Calculated properties

According to r2SCAN ΔSCF on r2SCAN+rVV10 geometries, a surface O atom (bonded to 3 Zr, and to Si of the adsorbate; 0.8 Å below the adsorbate-free surface's top heavy atom) beside intact adsorbed Si(nPr)(OMe)3 on hydroxylated (-111) surface of monoclinic ZrO2 with 4.5 bridging OH groups per nm² (adsorbed at a surface density of 0.75 × 10¹⁴ per cm²) (remark: its lab check passed, but had no case like this; a bond of the surface opens) has a binding energy E_b of the oxygen 1s level with respect to the vacuum level of the surface without adsorbates (calibrated to one measured line) of 535.60 eV, an O 1s BE shift from the substrate signal of 0.94 eV, an initial-state part of BE(O 1s) − BE(substrate O 1s) of 0.46 eV and a final-state (screening) contribution to the O 1s binding energy shift from the substrate line of 0.48 eV.

At the r2SCAN ΔSCF on r2SCAN+rVV10 geometries level, a surface O atom (bonded to 2 Hf, and to Hf of the adsorbate; 0.1 Å below the adsorbate-free surface's top heavy atom; one of 2 alike) beside the adsorbed product of the step O-H* + (O)2Hf(NMe2)2* → (O)3Hf(NMe2)* + HNMe2 (earlier: Hf(NMe2)4 binds at O-H and loses NMe2 as HNMe2, then the grafted group loses NMe2 as HNMe2 to another O-H) on hydroxylated (001) surface of monoclinic HfO2 with 7.6 bridging OH groups per nm² (adsorbed at a surface density of 0.95 × 10¹⁴ per cm²) (remark: its lab check passed, but had no case like this; the product may have lower forms) shows a binding energy E_b of the oxygen 1s level with respect to the vacuum level of the surface without adsorbates (calibrated to one measured line) of 534.90 eV, an O 1s BE shift from the substrate signal of -0.41 eV, an initial-state part of BE(O 1s) − BE(substrate O 1s) of -0.54 eV and a final-state (screening) contribution to the O 1s binding energy shift from the substrate line of 0.13 eV.

According to PBEsol ΔSCF on r2SCAN+rVV10 geometries, a surface O atom (bonded to Si, and to Sc of the adsorbate; 0.4 Å below the adsorbate-free surface's top heavy atom) beside the adsorbed product of the step O-Sc(C5H5)2* + O3 → O-Sc(C5H5)(C5H5O3)* (earlier: ScCp3 binds at O-H and loses Cp as CpH) on (101) surface of α-cristobalite SiO2 with a single-silanol density of 4.9 nm⁻² (adsorbed at a surface density of 0.61 × 10¹⁴ per cm²) (remark: its lab check passed, but had no case like this; the product may have lower forms) has a binding energy E_b of the oxygen 1s level with respect to the vacuum level of the surface without adsorbates (calibrated to one measured line) of 536.08 eV and an O 1s BE shift from the substrate signal of -1.86 eV.

According to PBEsol ΔSCF on r2SCAN+rVV10 geometries, a surface O atom (bonded to Ga, and to Si of the adsorbate; 1.2 Å above the adsorbate-free surface's top heavy atom) beside reacted Si2Cl6 (split into Cl4Si2 (on O) and 2 × Cl (on Ga)) on adsorbate-free β-Ga2O3(010) (adsorbed at a surface density of 0.73 × 10¹⁴ per cm²) (remark: its lab check passed, but had no case like this; the surface is metastable, as it has a lower form; other products may be lower) has a binding energy E_b of the oxygen 1s level with respect to the vacuum level of the surface without adsorbates (calibrated to one measured line) of 536.60 eV and an O 1s BE shift from the substrate signal of 0.17 eV.

At the PBEsol ΔSCF on r2SCAN+rVV10 geometries level, an O atom (in Cl2MoO2; bonded to Mo, and to 2 Ti of the surface) of reacted MoO2Cl2 (turned into Cl2FMoO2 (with F from the slab, on F and Ti)) on fluorinated anatase TiO2(101), with 5.2 terminal F and 5.2 bridging F per nm² (adsorbed at a surface density of 0.86 × 10¹⁴ per cm²) (remark: its lab check passed, but had no case like this; other products may be lower) shows a binding energy E_b of the oxygen 1s level with respect to the vacuum level of the surface without adsorbates (calibrated to one measured line) of 537.43 eV and an O 1s BE shift from the substrate signal of 0.17 eV.

At the HSE06 ΔSCF on r2SCAN+rVV10 geometries level, a surface O atom (bonded to 2 Al; 3.7 Å below the adsorbate-free surface's top heavy atom) beside reacted MeOH (split into CH3O (on Al) and H (on O)) on bare amorphous Al2O3 (coverage 0.90 per nm²) (remark: one small patch, and a learned potential made the glass; other products may be lower) shows a binding energy E_b of the oxygen 1s level with respect to the vacuum level of the surface without adsorbates (calibrated to one measured line) of 535.47 eV and an O 1s BE shift from the substrate signal of -1.35 eV.

According to PBEsol ΔSCF on r2SCAN+rVV10 geometries, a surface O atom (bonded to H and Zn, and to Sn of the adsorbate; donating an H bond to O; 0.6 Å above the adsorbate-free surface's top heavy atom) beside the adsorbed product of the step O-H* + SnMe(NMe2)3 → O-SnMe(NMe2)2* + HNMe2 on hydroxylated wurtzite ZnO(0001) surface with 5.6 OH per nm² in bridge sites (adsorbed at a surface density of 0.92 × 10¹⁴ per cm²) (remark: its lab check passed, but had no case like this; the slab has an unscreened polarization field; the slab's own field lowers the top's lines by roughly 0.2 eV against the substrate's; the product may have lower forms) has a binding energy E_b of the oxygen 1s level with respect to the vacuum level of the surface without adsorbates (calibrated to one measured line) of 534.44 eV and an O 1s BE shift from the substrate signal of 0.92 eV.

At the RPBE ΔSCF on r2SCAN+rVV10 geometries level, a surface O atom (bonded to Ru, and to Si of the adsorbate; 0.7 Å above the adsorbate-free surface's top heavy atom) beside intact adsorbed SiH2(NMe2)2 on O-precovered Ru(0001) (0.25 ML, hcp sites, 2×2) (adsorbed at a surface density of 0.99 × 10¹⁴ per cm²) (remark: its lab check passed, but had no case like this; at best metastable, as a reacted form is lower; a bond of the surface opens) shows an E_B(O 1s) (E_F = 0, calibrated to one experimental line) of 529.30 eV.

At the RPBE ΔSCF on r2SCAN+rVV10 geometries level, an O atom (bonded to Mo, and to Ta of the surface) of intact adsorbed MoOCl4 on clean, distorted cubic TaN(100) surface (adsorbed at a surface density of 0.65 × 10¹⁴ per cm²) (remark: its lab check passed, but had no case like this; the thin slab distorts; the surface is metastable, as it has a lower form; partly dissociated, with a bond stretched by over 18%; the slab is probably too thin, so it may be 0.4 eV off; at best metastable, as a reacted form is lower) shows an E_B(O 1s) (E_F = 0, calibrated to one experimental line) of 529.80 eV.

According to HSE06 ΔSCF on r2SCAN+rVV10 geometries, a surface O atom (bonded to H and Ta, and to Hf of the adsorbate; 0.9 Å below the adsorbate-free surface's top heavy atom) beside the adsorbed product of the step O-H* + O-Hf(NEtMe)3* → (O)2Hf(NEtMe)2* + HNEtMe (earlier: Hf(NEtMe)4 binds at O-H and loses NEtMe as HNEtMe) on amorphous Ta2O5 bearing 4.7 OH groups per square nanometer (adsorbed at a surface density of 0.79 × 10¹⁴ per cm²) (remark: its lab check passed, but had no case like this; one small patch, and a learned potential made the glass; the surface is metastable, as it has a lower form; the product may have lower forms) has a binding energy E_b of the oxygen 1s level with respect to the vacuum level of the surface without adsorbates (calibrated to one measured line) of 536.73 eV and an O 1s BE shift from the substrate signal of 1.42 eV.